First-principles data

[HSE06-D3(BJ)//r²SCAN+rVV10] α-cristobalite SiO2(101) with 4.9 single silanols per nm², reaction La-O-H* + Ti(OMe)4 → La-O-Ti(OMe)3* + MeOH (next cycle's ligand exchange; following O-H* + LaCp3 → O-La(C5H5)2* + CpH and then O-La(C5H5)2* + H2O → O-La(C5H5)(OH)* + CpH and then O-La(C5H5)(OH)* + H2O → O-La(OH)2* + CpH; the grafted La is bonded to two O and two OH of the surface), 1.63 nm² cell (remark: not checked against measurements; the starting surface has a lower form): binding energy of the reactant to the surface (negative if bound) = -2.29 eV, reaction energy after byproduct desorption, relative to the separated reactants = -1.21 eV, ΔE_rxn (separated reactants → separated products, best site found) = -1.35 eV, reaction energy ΔE from non-interacting reactants to adsorbed products, desorption not included = -1.82 eV, energy change on desorption of the product molecule (adsorbed → gas) = 0.61 eV
[rev-vdW-DF2//r²SCAN+rVV10] hydroxylated hexagonal La2O3(0001) with a surface OH concentration of 10.0 × 10¹⁴ cm⁻², reaction O-H* + TaCl5 → O-TaCl4* + HCl (first ligand exchange), in-plane supercell area 1.20 nm² (remark: not checked against measurements; other bonds change too): E_ads of the unreacted molecule (negative = bound) = -3.58 eV
[HSE06-D3(BJ)//r²SCAN+rVV10] fluorinated α-Al2O3 (0001) surface with an F coverage of 15.3 nm⁻², ligand transfer F* + CH3COCl → Cl* + CH3COF, which hands Cl to a top Al atom (originally bonded to 3 O and 3 F), 1.37 nm² slab cell (remark: not checked against measurements): adsorption energy E_ads prior to reaction, with negative values for exothermic adsorption = -0.33 eV, overall reaction energy for the lowest-energy surface structure found, separated reactants to separated products = 0.79 eV
[HSE06-D3(BJ)//r²SCAN+rVV10] clean Si(001)-2×1 with rebonded SB steps, reaction SnH4(g) → SnH3* + H* (dissociative adsorption) at the two atoms of the upper terrace's last dimer (bare Si and bare Si), 4.73 nm² cell (remark: not checked against measurements; a structure isn't fully relaxed; the steps were kept buckled, though a level form with spins is lower in some methods; the surface has already gained unpaired spins): E_ads of the unreacted molecule (negative = bound) = -0.65 eV
[RPBE//r²SCAN+rVV10] Si0.5Ge0.5(100)-2×1 capped with one Cl per dimer atom, etch step Cl(g) → Cl (on its neighbour Si), with none of the surface's bonds parted (the first reaction of Cl• near the Si-Si back bond of (*GeCl)(*Si)2SiCl), near the site: one Si atom starts bonded to Si at 2.35, Ge at 2.38, Ge at 2.40, Ge at 2.40 Å, 1.22 nm² cell (remark: not checked against measurements; one random arrangement of the alloy; without the halogen atom's spin-orbit coupling): adsorption energy E_ads prior to reaction, with negative values for exothermic adsorption = -0.13 eV
[HSE06-D3(BJ)//r²SCAN+rVV10] bare monoclinic-phase HfO2(-111), reaction MeOH → OMe* + H* (dissociative adsorption), A_cell = 1.31 nm² (remark: not checked against measurements): binding energy of the reactant to the surface (negative if bound) = -1.48 eV, reaction energy ΔE (separated reactants → product) = -1.52 eV
[RPBE//r²SCAN+rVV10] Ge(110):H (1 H per top Ge), etch step (*Ge)(*GeH)2Ge(NH2) + H2O(g) → (*Ge)(*GeH)Ge(NH2)(OH) + *GeH2 (H2O breaking the Ge-Ge chain bond), A_cell = 1.36 nm² (remark: not checked against measurements): adsorption energy ΔE_ads of the unreacted species (more negative = more strongly bound) = -0.12 eV, product energy relative to the separated reactants = 1.67 eV
[r²SCAN+rVV10] clean AlN(0001)-2×2 with Al adatoms, reaction Zn(C2H5)2(g) → ZnC2H5* + C2H5* (dissociative adsorption; ZnC2H5 goes to the Al adatom and C2H5 to the Al rest atom) at an adatom and the nearest rest atom (bare Al and bare Al), 1.00 nm² cell (remark: not checked against measurements): binding energy of the reactant to the surface (negative if bound) = -0.92 eV, reaction energy ΔE (separated reactants → product) = -2.17 eV
[rev-vdW-DF2//r²SCAN+rVV10] diamond(111) with one H per top-layer C atom, reaction C-H* + ZnEt2 → C-ZnEt* + C2H6 (ligand exchange on a hydrogen-ended surface), in-plane supercell area 0.88 nm² (remark: not checked against measurements): E_ads of the unreacted molecule (negative = bound) = -0.41 eV, net reaction energy including product desorption, from separated reactants to separated products = -0.15 eV, product-complex energy relative to the separated reactants (products adsorbed, not yet desorbed) = -0.37 eV, energy needed to release the adsorbed product into the gas phase = 0.21 eV
[RPBE//r²SCAN+rVV10] otherwise H-terminated 4H-SiC(11-20), reaction SiCl3CH3(g) → SiCl2CH3* + Cl* (dissociative adsorption; SiCl2CH3 goes to the C atom and Cl to the Si atom) at two bonded surface atoms (bare Si and bare C), A_cell = 1.07 nm² (remark: not checked against measurements): binding energy of the reactant to the surface (negative if bound) = 0.22 eV, reaction energy ΔE (separated reactants → product) = 0.13 eV
[r²SCAN+rVV10] hydroxylated rutile SnO2(110) with 4.7 terminal OH and 4.7 bridging OH per nm², reaction OH* + H2S → SH* + H2O (surface group's replacement), in-plane supercell area 1.29 nm² (remark: not checked against measurements; sensitive to the slab's thickness): E_ads of the unreacted molecule (negative = bound) = -0.37 eV, net reaction energy including product desorption, from separated reactants to separated products = -0.13 eV, product-complex energy relative to the separated reactants (products adsorbed, not yet desorbed) = -0.47 eV, energy needed to release the adsorbed product into the gas phase = 0.34 eV
[HSE06-D3(BJ)//r²SCAN+rVV10] amorphous Si2N2O with 1.7 NH2, 3.4 OH and 3.4 NH per nm², etch step (*NH)2(*O)SiF + HF(g) → (*NH)(*O)SiF2 + *NH2 (HF breaking the Si-N back bond, with a neighbouring group of the surface as the proton's relay), at a site where one Si atom starts bonded to F at 1.59, O at 1.64, N at 1.69, N at 1.71 Å, 1.18 nm² cell (remark: not checked against measurements; one patch of a glass that a learned potential made; one site of one small amorphous model; the surface is metastable, as it has a lower form): adsorption energy E_ads prior to reaction, with negative values for exothermic adsorption = -0.89 eV
[RPBE//r²SCAN+rVV10] Pt(111), with a quarter layer of O in fcc hollows (2×2), etch step *Pt + *OH + HBr(g) → *Pt-Br + H2O(g) (HBr turning OH into H2O; once the site has reacted with 1 HBr), 1.07 nm² slab cell (remark: not checked against measurements; its electronic state is in doubt): adsorption energy E_ads prior to reaction, with negative values for exothermic adsorption = 0.14 eV, reaction energy ΔE = E(separated products) − E(separated reactants) = -1.35 eV, final-state energy before desorption, relative to the separated reactants = -1.33 eV, energy of the desorbed gaseous product relative to its adsorbed state = -0.02 eV
[ωB97M-V//r²SCAN+rVV10] HfF4 in the amorphous phase, ligand transfer F* + In(CH3)3 → CH3* + InF(CH3)2, which hands CH3 to a top Hf atom (originally bonded to 6 F), 1.39 nm² slab cell (remark: not checked against measurements; one site of one small amorphous model): adsorption energy E_ads prior to reaction, with negative values for exothermic adsorption = -1.16 eV, reaction energy ΔE = E(separated products) − E(separated reactants) = 1.02 eV, final-state energy before desorption, relative to the separated reactants = -1.30 eV, energy of the desorbed gaseous product relative to its adsorbed state = 2.31 eV
[RPBE//r²SCAN+rVV10] β-phase Si3N4(0001) at coverages of 6.0 NH2 nm⁻² and 6.0 NH nm⁻², reaction N-SiHCl2* + NH2 → N-SiCl2* + NH3 (hydrogen abstraction by a radical; following N-H* + SiHCl3 → N-SiHCl2* + HCl; the grafted Si is bonded to one NH of the surface), A_cell = 1.50 nm² (remark: not checked against measurements; no other adsorption site was searched): binding energy of the reactant to the surface (negative if bound) = -0.02 eV
[HSE06-D3(BJ)//r²SCAN+rVV10] clean (100) surface of NiO, etch step CF3I(g) → CF3 (near the surface, with no covalent bond to it) + I (on 2 Ni) (CF3I breaking its C-I bond), 1.38 nm² slab cell (remark: not checked against measurements; no Hubbard U): adsorption energy E_ads prior to reaction, with negative values for exothermic adsorption = -0.60 eV